{"compound": "HfFe4Si2", "space_group": "Pnnm", "method": "r2SCAN", "largest on-site spin moment (sphere-integrated) [μ_B]": 2.34, "energy difference E_non-AM − E_AM between the most stable non-altermagnetic and altermagnetic orders [meV per magnetic atom]": -97}